We ran transition-state theory on r2SCAN+rVV10 on the reaction CoCp(CO)2 → Co(C5H5)(CO)* + CO* (CoCp(CO)2 = dicarbonyl(cyclopentadienyl)cobalt) on clean (110) surface of tungsten (1.13 nm² supercell, gas pressure 10 Pa) (remark: this method missed its lab check on sticking probabilities; an upper limit; no saddle was found) and found that its log10 of the reaction probability at 250 °C is 0.0.
We ran transition-state theory on r2SCAN+rVV10 on the reaction OH* + BuPO3H2 → O2P(OH)Bu* + H2O (BuPO3H2 = butylphosphonic acid) on wurtzite CoO(0001) with 5.7 bridging OH per nm² (a model of native cobalt oxide) (1.40 nm² supercell, gas pressure 10 Pa) (remark: this method missed its lab check on sticking probabilities; an upper limit; no saddle was found; with estimated vibrations) and found that its log10 of the reaction probability at 250 °C is 0.0.